Simulation summary

| formula | space group | case | functional | result |
|---|---|---|---|---|
| C14 TiCr2 | P63/mmc | (10-11) surface, ending in half a plane of Cr over TiCr | DFT (r2SCAN) | displacement of surface chromium atoms away from the middle of the slab -0.20 Å |
| (103) Ba3Sc2O6 surface | I4/mmm | terminated by Ba over 2 O | DFT (r2SCAN) | displacement of surface barium atoms away from the middle of the slab -0.19 Å |